Co1 Cu1 Ni1 [Imm2, No. 44]
functional: DFT (LDA)
net magnetic moment μ: 0.7 μ_B/atom

YInOSe [Pmm2]
functional: DFT-PBE
average volume per atom: 29 Å3/atom